Calculated properties

## dried non-crystalline SiO2 with strained, surface-exposed Si and free OH at an areal density of 1.4 nm⁻², C atom (in CH3O; bonded to 3 H and O) of reacted Hf(OMe)4 (split into C3H9HfO3 (on O and Si) and CH3O (on Si)), coverage 0.69 per nm²
HSE06 ΔSCF on r2SCAN+rVV10 geometries results
remark: its lab check passed, but had no case like this; one small patch, and a learned potential made the glass; the surface is metastable, as it has a lower form; other products may be lower
C 1s binding energy (referenced to the vacuum level of the adsorbate-free surface, calibrated to one measured line): 291.93 eV

## zinc indium gallium oxide (ZnInGaO4) (space group No. 160), Ca_{In} defect
DFT-HSE06 results
remark: this charge state isn't settled
dNN(Ca–O) at q = +1: 2.19 Å
off-center displacement of Ca (charge state +1): 0.35 Å
dNN(Ca–O) at q = -1: 2.31 Å
off-center displacement of Ca (charge state -1): 0.01 Å